Simulation summary

Crystal; System; Theory; Remark; ECN_av(La); Mean La bond distance [angstrom]; Average Bader charge on the lanthanum atoms [e]; Minimum La–La separation [angstrom]; Smallest separation between lanthanum and a vacant oxygen site [angstrom]; Mean bond-vector change far from the dopant atoms [angstrom]
free-standing Hf0.5Zr0.5O2 slab (parent phase: monoclinic P21/c, orientation: (111), cation layers: 6); Hf and Zr in alternate planes, bare, doped with 2 La for Hf and 1 O vacancy per 49 Å² cell, dopants in the middle layers; r2SCAN+rVV10; not checked against measurements; 7.05; 2.443; 2.15; 3.65; 1.82; 0.11
a free-standing (111) film of 6 cation layers cut from polar orthorhombic (Pca21) HfO2; polar axis c, 1×2 cell, with 2 × (OH⁻ added on the positive face and H⁺ added on the negative face), doped with 2 La for Hf and 1 O vacancy per 90 Å² cell, dopants in the outermost cation layer at the polarization's positive face; r2SCAN+rVV10; not checked against measurements; 6.15; 2.438; 2.19; 7.22; 3.48; 0.00
a free-standing (110) film of 6 cation layers cut from rutile (P42/mnm) TiO2; 2×1 cell, bare, doped with 2 La for Ti and 1 O vacancy per 38 Å² cell, dopants in the second cation layer; r2SCAN+rVV10; not checked against measurements; 6.85; 2.455; 2.17; 3.84; 1.35; 0.04
vacuum-separated ZrO2 (001) slab containing 6 cation planes and constructed from the antipolar orthorhombic structure (space group Pbca); indexed on a 10.1 × 5.3 × 5.1 Å cell, bare, doped with 2 La for Zr and 1 O vacancy per 53 Å² cell, dopants in the outermost cation layer; r2SCAN+rVV10; not checked against measurements; 4.8; 2.372; 2.12; 4.22; 2.32; 0.03